[r2SCAN+rVV10] Na4CdP2 (R-3m, #166): u_rms,∥c(Na, 298 K) = 0.182 Å, root mean square atomic displacement (Na, ⊥ c, 298 K) = 0.143 Å, u_rms,∥c(Cd, 298 K) = 0.110 Å, root mean square atomic displacement (Cd, ⊥ c, 298 K) = 0.153 Å, u_rms,∥c(P, 298 K) = 0.112 Å, root mean square atomic displacement (P, ⊥ c, 298 K) = 0.124 Å
[r2SCAN] Ti2Pt2GaSb (I-42d, #122): u_rms,∥c(Sb, 298 K) = 0.067 Å, root mean square atomic displacement (Sb, ⊥ c, 298 K) = 0.066 Å
[r2SCAN] CaAuAs (P63/mmc, #194): u_rms,∥c(Ca, 298 K) = 0.100 Å, root mean square atomic displacement (Ca, ⊥ c, 298 K) = 0.115 Å, u_rms,∥c(Au, 298 K) = 0.128 Å, root mean square atomic displacement (Au, ⊥ c, 298 K) = 0.105 Å, u_rms,∥c(As, 298 K) = 0.141 Å, root mean square atomic displacement (As, ⊥ c, 298 K) = 0.092 Å
[r2SCAN+rVV10] Cs2Mn3Se4 (Ibam): rms vibrational amplitude of Cs in the a direction at 298 K = 0.143 Å, √⟨u_b²⟩ of Cs at 298 K = 0.138 Å, u_rms,∥c(Cs, 298 K) = 0.141 Å, rms vibrational amplitude of Mn in the a direction at 298 K = 0.113 Å, √⟨u_b²⟩ of Mn at 298 K = 0.115 Å, u_rms,∥c(Mn, 298 K) = 0.122 Å
[r2SCAN] Ba3GdRe2O9 (P63/mmc, #194): u_rms,∥c(O, 298 K) = 0.099 Å, root mean square atomic displacement (O, ⊥ c, 298 K) = 0.111 Å
[r2SCAN+rVV10] BaSnP2Se8 (P-3, #147): u_rms,∥c(Se, 298 K) = 0.139 Å, root mean square atomic displacement (Se, ⊥ c, 298 K) = 0.125 Å
[r2SCAN] GeB4O7 (Pmn21, #31): rms vibrational amplitude of Ge in the a direction at 298 K = 0.072 Å, √⟨u_b²⟩ of Ge at 298 K = 0.081 Å, u_rms,∥c(Ge, 298 K) = 0.068 Å, rms vibrational amplitude of B in the a direction at 298 K = 0.059 Å, √⟨u_b²⟩ of B at 298 K = 0.059 Å, u_rms,∥c(B, 298 K) = 0.058 Å
[r2SCAN] Gd2SnS5 (Pbam, #55): rms vibrational amplitude of Gd in the a direction at 298 K = 0.098 Å, √⟨u_b²⟩ of Gd at 298 K = 0.081 Å, u_rms,∥c(Gd, 298 K) = 0.072 Å, rms vibrational amplitude of Sn in the a direction at 298 K = 0.091 Å, √⟨u_b²⟩ of Sn at 298 K = 0.079 Å, u_rms,∥c(Sn, 298 K) = 0.073 Å
[r2SCAN+rVV10] Cs2CeCl6 (P-3m1): u_rms,∥c(Cs, 298 K) = 0.163 Å, root mean square atomic displacement (Cs, ⊥ c, 298 K) = 0.164 Å, u_rms,∥c(Ce, 298 K) = 0.137 Å, root mean square atomic displacement (Ce, ⊥ c, 298 K) = 0.120 Å, u_rms,∥c(Cl, 298 K) = 0.172 Å, root mean square atomic displacement (Cl, ⊥ c, 298 K) = 0.173 Å
[r2SCAN] Zr6C3N2 (C2/m): rms vibrational amplitude of Zr in the a direction at 298 K = 0.052 Å, √⟨u_b²⟩ of Zr at 298 K = 0.052 Å, u_rms,∥c(Zr, 298 K) = 0.051 Å, rms vibrational amplitude of C in the a direction at 298 K = 0.061 Å, √⟨u_b²⟩ of C at 298 K = 0.061 Å, u_rms,∥c(C, 298 K) = 0.063 Å
[r2SCAN] Th(SO4)(OH)2 (Pnma): rms vibrational amplitude of S in the a direction at 298 K = 0.085 Å, √⟨u_b²⟩ of S at 298 K = 0.087 Å, u_rms,∥c(S, 298 K) = 0.080 Å, rms vibrational amplitude of O in the a direction at 298 K = 0.112 Å, √⟨u_b²⟩ of O at 298 K = 0.129 Å, u_rms,∥c(O, 298 K) = 0.124 Å
[r2SCAN] AgMg2GaS4 (I-42m, #121): u_rms,∥c(S, 298 K) = 0.110 Å, root mean square atomic displacement (S, ⊥ c, 298 K) = 0.105 Å
[r2SCAN+rVV10] Ba2Bi2O2S3 (C2/m): rms vibrational amplitude of Ba in the a direction at 298 K = 0.096 Å, √⟨u_b²⟩ of Ba at 298 K = 0.095 Å, u_rms,∥c(Ba, 298 K) = 0.107 Å, rms vibrational amplitude of Bi in the a direction at 298 K = 0.106 Å, √⟨u_b²⟩ of Bi at 298 K = 0.101 Å, u_rms,∥c(Bi, 298 K) = 0.095 Å
[r2SCAN] RuNbO4 (I41md, #109): u_rms,∥c(Ru, 298 K) = 0.053 Å, root mean square atomic displacement (Ru, ⊥ c, 298 K) = 0.053 Å, u_rms,∥c(Nb, 298 K) = 0.060 Å, root mean square atomic displacement (Nb, ⊥ c, 298 K) = 0.067 Å, u_rms,∥c(O, 298 K) = 0.066 Å, root mean square atomic displacement (O, ⊥ c, 298 K) = 0.076 Å
[r2SCAN] Cu3VTe3S (R3m): u_rms,∥c(S, 298 K) = 0.098 Å, root mean square atomic displacement (S, ⊥ c, 298 K) = 0.103 Å
[r2SCAN] SrAg2SnF8 (P2/m, #10): rms vibrational amplitude of Sn in the a direction at 298 K = 0.124 Å, √⟨u_b²⟩ of Sn at 298 K = 0.083 Å, u_rms,∥c(Sn, 298 K) = 0.120 Å, rms vibrational amplitude of F in the a direction at 298 K = 0.146 Å, √⟨u_b²⟩ of F at 298 K = 0.130 Å, u_rms,∥c(F, 298 K) = 0.149 Å
[r2SCAN] Sr3MgSi2O8 (C2/c): rms vibrational amplitude of Sr in the a direction at 298 K = 0.105 Å, √⟨u_b²⟩ of Sr at 298 K = 0.084 Å, u_rms,∥c(Sr, 298 K) = 0.082 Å, rms vibrational amplitude of Mg in the a direction at 298 K = 0.069 Å, √⟨u_b²⟩ of Mg at 298 K = 0.073 Å, u_rms,∥c(Mg, 298 K) = 0.078 Å
[r2SCAN] Na3Ca3AlP4 (P63mc): u_rms,∥c(P, 298 K) = 0.099 Å, root mean square atomic displacement (P, ⊥ c, 298 K) = 0.099 Å
[r2SCAN] La2O2Te (I4/mmm, #139): u_rms,∥c(La, 298 K) = 0.081 Å, root mean square atomic displacement (La, ⊥ c, 298 K) = 0.076 Å, u_rms,∥c(O, 298 K) = 0.097 Å, root mean square atomic displacement (O, ⊥ c, 298 K) = 0.081 Å, u_rms,∥c(Te, 298 K) = 0.100 Å, root mean square atomic displacement (Te, ⊥ c, 298 K) = 0.102 Å
[r2SCAN] K5Hf2F13 (C2/m): rms vibrational amplitude of F in the a direction at 298 K = 0.147 Å, √⟨u_b²⟩ of F at 298 K = 0.136 Å, u_rms,∥c(F, 298 K) = 0.137 Å
[r2SCAN] CaMg2MnS4 (I4/mmm, #139): u_rms,∥c(Ca, 298 K) = 0.090 Å, root mean square atomic displacement (Ca, ⊥ c, 298 K) = 0.082 Å, u_rms,∥c(Mg, 298 K) = 0.101 Å, root mean square atomic displacement (Mg, ⊥ c, 298 K) = 0.113 Å, u_rms,∥c(Mn, 298 K) = 0.086 Å, root mean square atomic displacement (Mn, ⊥ c, 298 K) = 0.124 Å
[r2SCAN+rVV10] ZnBeTe2 (Pmn21, #31): rms vibrational amplitude of Te in the a direction at 298 K = 0.098 Å, √⟨u_b²⟩ of Te at 298 K = 0.096 Å, u_rms,∥c(Te, 298 K) = 0.092 Å
[r2SCAN+rVV10] C8H20Cu3N2O14P4 (P-1, #2): rms vibrational amplitude of N in the a direction at 298 K = 0.153 Å, √⟨u_b²⟩ of N at 298 K = 0.117 Å, u_rms,∥c(N, 298 K) = 0.131 Å, rms vibrational amplitude of H in the a direction at 298 K = 0.200 Å, √⟨u_b²⟩ of H at 298 K = 0.200 Å, u_rms,∥c(H, 298 K) = 0.219 Å
[r2SCAN] Na5PaS5 (C2/m, #12): rms vibrational amplitude of Na in the a direction at 298 K = 0.138 Å, √⟨u_b²⟩ of Na at 298 K = 0.143 Å, u_rms,∥c(Na, 298 K) = 0.140 Å, rms vibrational amplitude of Pa in the a direction at 298 K = 0.086 Å, √⟨u_b²⟩ of Pa at 298 K = 0.081 Å, u_rms,∥c(Pa, 298 K) = 0.086 Å
[r2SCAN] mullite-type Bi2Ga2Al2O9: rms vibrational amplitude of Al in the a direction at 298 K = 0.065 Å, √⟨u_b²⟩ of Al at 298 K = 0.064 Å, u_rms,∥c(Al, 298 K) = 0.067 Å, rms vibrational amplitude of O in the a direction at 298 K = 0.084 Å, √⟨u_b²⟩ of O at 298 K = 0.081 Å, u_rms,∥c(O, 298 K) = 0.084 Å
[r2SCAN] stannite-type Cu2CoSiS4: u_rms,∥c(Cu, 298 K) = 0.111 Å, root mean square atomic displacement (Cu, ⊥ c, 298 K) = 0.114 Å, u_rms,∥c(Co, 298 K) = 0.097 Å, root mean square atomic displacement (Co, ⊥ c, 298 K) = 0.093 Å, u_rms,∥c(Si, 298 K) = 0.081 Å, root mean square atomic displacement (Si, ⊥ c, 298 K) = 0.081 Å
[r2SCAN] Cu2CdSnSeS3 (Cm, #8): rms vibrational amplitude of Cu in the a direction at 298 K = 0.133 Å, √⟨u_b²⟩ of Cu at 298 K = 0.135 Å, u_rms,∥c(Cu, 298 K) = 0.139 Å, rms vibrational amplitude of Cd in the a direction at 298 K = 0.124 Å, √⟨u_b²⟩ of Cd at 298 K = 0.120 Å, u_rms,∥c(Cd, 298 K) = 0.129 Å
[r2SCAN] clinopyroxene CaZnGe2O6: rms vibrational amplitude of Ca in the a direction at 298 K = 0.094 Å, √⟨u_b²⟩ of Ca at 298 K = 0.081 Å, u_rms,∥c(Ca, 298 K) = 0.084 Å, rms vibrational amplitude of Zn in the a direction at 298 K = 0.084 Å, √⟨u_b²⟩ of Zn at 298 K = 0.085 Å, u_rms,∥c(Zn, 298 K) = 0.076 Å
[r2SCAN+U] NiPtO4 (Cmmm, #65): rms vibrational amplitude of O in the a direction at 298 K = 0.076 Å, √⟨u_b²⟩ of O at 298 K = 0.081 Å, u_rms,∥c(O, 298 K) = 0.063 Å
[r2SCAN] CsRb3Mg2Pb2 (Pm, #6): rms vibrational amplitude of Cs in the a direction at 298 K = 0.225 Å, √⟨u_b²⟩ of Cs at 298 K = 0.204 Å, u_rms,∥c(Cs, 298 K) = 0.214 Å, rms vibrational amplitude of Rb in the a direction at 298 K = 0.234 Å, √⟨u_b²⟩ of Rb at 298 K = 0.214 Å, u_rms,∥c(Rb, 298 K) = 0.235 Å
[r2SCAN] KIn3Cr2O8(OH)6 (R-3m, #166): u_rms,∥c(K, 298 K) = 0.106 Å, root mean square atomic displacement (K, ⊥ c, 298 K) = 0.176 Å, u_rms,∥c(In, 298 K) = 0.103 Å, root mean square atomic displacement (In, ⊥ c, 298 K) = 0.085 Å, u_rms,∥c(Cr, 298 K) = 0.081 Å, root mean square atomic displacement (Cr, ⊥ c, 298 K) = 0.104 Å
[r2SCAN+rVV10] Ag6SnTe4 (Fmm2, #42): rms vibrational amplitude of Te in the a direction at 298 K = 0.154 Å, √⟨u_b²⟩ of Te at 298 K = 0.151 Å, u_rms,∥c(Te, 298 K) = 0.127 Å